Calculated properties

| formula | symmetry | method | result |
|---|---|---|---|
| Rb2N3I | P4/mbm | HSE06 | calculated bandgap 5.1 eV |
| MgYNi2Ga2 | P-3m1, trigonal | PBEsol | electrical resistivity at 300 K 25 μΩ cm |